{"formula": "Ca3MgNb2N6", "sg": "#1", "xc": "r²SCAN", "mean distance from Mg to its 5 nearest neighbours [Å]": 2.319}